formula  symmetry  case  method  result
Mg2ZnAl  P21/m, No. 11  ordered, space group P21/m, 0% unlike pairs  DFT (PBEsol)  near-Fermi-level density of states (DOS, window half-width ≈ 0.4 eV) 0.365 states/eV per atom; energy relative to the Amm2 ordering 9.864 meV atom⁻¹
Nb2MoWS6Se2  P1  -  rev-vdW-DF2  near-Fermi-level density of states (DOS, window half-width ≈ 0.4 eV) 0.514 states/eV per atom
ZrMo3S7Te  P3m1  -  DFT-LDA  near-Fermi-level density of states (DOS, window half-width ≈ 0.4 eV) 0.178 states/eV per atom
Fe9Al2Pt  P-3m1  -  HISS  near-Fermi-level density of states (DOS, window half-width ≈ 0.4 eV) 0.342 states/eV per atom; spin polarization around the Fermi energy -28.48 %; largest local spin magnetic moment μ_spin 3.258 Bohr magnetons
C10H8Cl2AgI2N2  P-1, No. 2  (001) plane strained biaxially by -3.6%  r²SCAN+D3(BJ)  near-Fermi-level density of states (DOS, window half-width ≈ 0.4 eV) 0.110 states/eV per atom; energy relative to the unstrained structure 3.132 meV atom⁻¹; mean in-plane normal stress in the tension-positive convention -1.132 GPa
ZrSnPt3Se10  P3m1, No. 156  -  hybrid DFT (HSE06)  near-Fermi-level density of states (DOS, window half-width ≈ 0.4 eV) 0.074 states/eV per atom
VO2(R)  -  FM configuration  DFT (r2SCAN)  near-Fermi-level density of states (DOS, window half-width ≈ 0.4 eV) 0.466 states/eV per atom; spin polarization around the Fermi energy 99.66 %; largest local spin magnetic moment μ_spin 1.098 Bohr magnetons
Zr5Bi4  P63/mcm, No. 193  -  DFT (r2SCAN)  near-Fermi-level density of states (DOS, window half-width ≈ 0.4 eV) 0.629 states/eV per atom
HfMo3W2N6  P3m1, No. 156  -  optB88-vdW  near-Fermi-level density of states (DOS, window half-width ≈ 0.4 eV) 0.402 states/eV per atom
CrPt4  P-1, No. 2  (100) biaxial strain, ε∥ = -3.6%, ε⊥ = 0  DFT (PBEsol)  near-Fermi-level density of states (DOS, window half-width ≈ 0.4 eV) 1.092 states/eV per atom; largest local spin magnetic moment μ_spin 1.618 Bohr magnetons; energy relative to the unstrained structure 76.04 meV atom⁻¹; mean in-plane normal stress in the tension-positive convention -25.82 GPa
ordered ZrFe4Si0.5Ge1.5  Amm2, No. 38  FM ordering  DFT (r2SCAN)  near-Fermi-level density of states (DOS, window half-width ≈ 0.4 eV) 0.653 states/eV per atom; spin polarization around the Fermi energy -28.28 %; largest local spin magnetic moment μ_spin 2.658 Bohr magnetons
Zr2Nb3CrN6  P3m1, No. 156  FM ordering  DFT-LDA  near-Fermi-level density of states (DOS, window half-width ≈ 0.4 eV) 0.418 states/eV per atom; spin polarization around the Fermi energy -3.73 %; largest local spin magnetic moment μ_spin 1.920 Bohr magnetons